Calculated properties

PBEsol predicts that ordered OsGe0.25Si0.75 (R3, No. 146) (biaxial ε_∥ = -3%, (11-20) plane) has a lattice parameter c of 8.114 Å, a ρ_calc of 14.41 g/cm^3, an average nearest-neighbor distance ⟨d_NN⟩ of 2.384 Å, a shortest Os nearest-neighbour distance of 2.353 Å, a largest Os–ligand distance in the first coordination shell of 2.973 Å and an ε_⊥ (normal to the (11-20) plane) of 2.556 %.